Computed values

[PBE0-D3(BJ)] gaseous [InCl2(OEt)]2: In-Cl distance (centre to ligand) = 2.309 Å, shortest In-O distance (centre to ligand) = 2.111 Å, longest In-O distance (centre to ligand) = 2.114 Å, intrinsic atomic orbital charge on the central In = 1.11 e, Bader charge on the central In = 1.77 e, distance between the two central atoms = 3.270 Å
[ωB97X-D3(BJ)] the product complex of the gas-phase silylation InCl3 + SiH4 → In(SiH3)Cl2 + HCl, singlet: In-Cl distance (bond that the reaction breaks) = 2.84 Å, In-Cl Mayer bond order (bond that the reaction breaks) = 0.28, H-Si distance (bond that the reaction breaks) = 4.56 Å, H-Si Mayer bond order (bond that the reaction breaks) = 0.00, In-Si distance (bond that the reaction forms) = 2.52 Å, In-Si Mayer bond order (bond that the reaction forms) = 0.95
[ωB97X-D3(BJ)] gaseous InCl2(NEt2)⁺, doublet, cation of: dichloro(diethylamido)indium (remark: the ion is at best metastable): In-Cl distance (center to ligand) = 2.253 Å, In-N distance = 2.162 Å, Cl-In-Cl angle = 139 degrees, smallest Cl-In-N angle = 110 degrees, largest Cl-In-N angle = 111 degrees
[PBE0-D3(BJ)] gaseous InCl2(NiPr2): In-Cl distance (centre to ligand) = 2.319 Å, In-N distance (centre to ligand) = 2.004 Å, intrinsic atomic orbital charge on the central In = 0.98 e, Bader charge on the central In = 1.59 e
[ωB97X-D3(BJ)] gaseous InCl2(NC4H8)⁺, doublet, cation of: dichloro(pyrrolidino)indium (remark: the ion is at best metastable): In-Cl distance (center to ligand) = 2.247 Å, In-N distance = 2.156 Å, Cl-In-Cl angle = 143 degrees, Cl-In-N angle = 108 degrees
[ωB97X-D3(BJ)] gaseous InCl2(OCH2CF3)⁺, doublet, cation of: dichloro(2,2,2-trifluoroethoxo)indium: In-Cl distance (center to ligand) = 2.228 Å, In-O distance = 2.317 Å, Cl-In-Cl angle = 158 degrees, smallest Cl-In-O angle = 98 degrees, largest Cl-In-O angle = 102 degrees